First-principles data

Crystal; System; Functional; Remark; r_min(F–Ir) measured from the solute [Å]; r_min(F–C) measured from the solute [Å]; Bader charge of solute F [e]; Voronoi cell volume of the F solute [Å3]
F at the CSL interface of Ir(111) with two graphene layers; most stable site, one solute atom per 0.83 nm², matched at 13:16 surface cells, rotated by 13.9°, graphene strained by -0.5% and -0.5%; r2SCAN+rVV10; an idealized interface, with no sites tried inside the graphene; 2.19; 2.50; -0.65; 14.8